Simulation summary

Q: What does r2SCAN give for SnSr₄Te₅ [I4/mmm, tetragonal]?
A: The lattice constant a is 4.697 Å, the lattice constant c is 33.32 Å, the density is 5.002 g/cm³, the mean distance to the nearest neighbour is 3.295 Å, the shortest distance from Sn to its first shell of neighbours is 3.260 Å and the longest distance from Sn to its first shell of neighbours is 3.321 Å.

Task: estimate the rev-vdW-DF2 result for HfZr₄ [Immm, orthorhombic].
Answer: theoretical band gap 0.00 eV